| Crystal | Symmetry | Method | Remark | Formation energy per atom [eV per atom] |
|---|---|---|---|---|
| orthorhombic Ga2Ti5ZrO2 | Amm2 | r2SCAN+D3(BJ)-ATM | - | -1.5 |
| trigonal Ga3B3As4Bi2 | P3m1 | PBEsol+D3(BJ) | doubtful: it includes the strain energy of another functional's geometry | 0.2 |
| rhombohedral Sc2SiSe | R-3m | DFT-PBEsol | - | -1.2 |
| trigonal Co8MoWTa2 | P3m1 | SevenNet-l3i5 (machine-learned potential) | - | -0.2 |
| Ag3In2 | P-3m1 | LAK | doubtful: it includes the strain energy of another functional's geometry | 0.1 |
| Zr2ScRh3 | Immm | OFR2 | doubtful: it includes the strain energy of another functional's geometry | -0.8 |
| rhombohedral AlIr3B | R-3m | DFT-r2SCAN | - | -0.4 |
| C10Br22 | P-1 | HSE06+D3(BJ) | doubtful: the cells may differ in a second way, such as a distortion that only some of them made, so their differences needn't come from the stated change | 0.2 |